Compound	Symmetry	Theory	Remark	Magnetic moment per atom [μ_B/atom]
CaPd3S4	Pm-3n	r²SCAN	-	0.0
SrPbRu2O6	I4/mmm	r²SCAN	-	0.4
K2BiAuO4	C2/m	r²SCAN	-	0.0
Nb2V3Si3B	Cmcm	r²SCAN	-	0.0
LiNiO2 (lithium nickel oxide)	P-1	r2SCAN+U+rVV10	the magnetic order is undecided	0.2
BaRh2SnSb	I4mm	r²SCAN	-	0.1
TlAlCl4 (thallium tetrachloroaluminate)	I41/a	r2SCAN+rVV10	-	0.0
Hf3TeS5	P3m1	r²SCAN	-	0.0
HfVF8	Cccm	r2SCAN+rVV10	the magnetic order is undecided	0.1
Mn3CoN	P-4m2	PBE	-	0.0
Rb2CrCl6	Fm-3m	r2SCAN+U+rVV10	-	0.2
MgMnVSe3	P3m1	r2SCAN+rVV10	-	0.0